With DFT (r2SCAN), we obtain for monoclinic AgSrGe2O6 (space group C2/c) a theoretical electronic band gap of 0.71 eV.
Calculations on Co2TeO3 (space group C2/c) with r2SCAN+U shifted to the HSE06 gap yield a long-wavelength index of refraction of 2.76, an ion-clamped dielectric constant of 7.63, a real part of the complex refractive index at 589 nm of 2.43, a birefringence Δn at long wavelengths of 0.686, a birefringence (λ = 589 nm) of 0.579 and a photon energy at which the direct absorption coefficient reaches 1 μm⁻¹ of 1.33 eV.